aminated m-HfO₂(001) surface with bridging NH₂ and bridging OH coverages of 3.8 and 3.8 nm⁻², respectively, surface Hf atom (bonded to 5 O and N, and to O of the adsorbate; 1.2 Å below the adsorbate-free surface's top heavy atom; one of 2 alike) beside reacted acetylacetone (enol) (split into C5H7O2 (on Hf) and H (on N)), adsorbed at a surface density of 0.95 × 10¹⁴ per cm²; HSE06 ΔSCF on r²SCAN+rVV10 geometries (remark: its lab check passed, but had no case like this; the surface is metastable, as it has a lower form; its calibration, in a metal, may not carry over; other products may be lower; less sure for a transition metal in a compound); core-level Hf 4f7/2 binding energy (from the vacuum level of the adsorbate-free surface, calibrated to one measured line): 20.68 eV